Computed values

- Ta3WC4 (Pm-3m): r²SCAN formation energy -0.48 eV per atom